When Si$_{39}$C$_{41}$ in P$\bar{4}$ (element: C) is calculated with r2SCAN, with a core hole, the mean C 1s binding energy with a core hole is 281.67 eV and the range of the C 1s binding energies over the sites is 3.48 eV.